Simulation summary

## N at the W Σ3 (112) symmetric tilt GB with [1-10] tilt axis (bcc), solute coverage of one atom per 0.74 nm²
r²SCAN results
remark: this method missed its lab check
solute trapping energy at the most stable trap site relative to an interstitial site in bulk W, negative if trapped: -1.84 eV